Calculated properties

HfZr3Sb2As2 (space group P3m1) was studied in PBEsol, where its min. optical phonon freq. at Γ (imag. as negative) equals 84.52 1/cm.
Within MACE-MPA-0 (machine-learned potential), Zr4PdPtNi2Si4 (space group Pm) is found to have a min. optical phonon freq. at Γ (imag. as negative) of 81.27 1/cm.